DFT results

With rev-vdW-DF2//r2SCAN+rVV10, we obtain for HF adsorbed on fluorinated wurtzite ZnO(10-10), with 11.9 F per nm² (coverage 0.75 per nm², intact) (remark: not checked against measurements; the surface is metastable, as it has a lower form; at best metastable, as a reacted form is lower in r2SCAN+rVV10) a ΔE_ads (negative means binding) of -0.41 eV.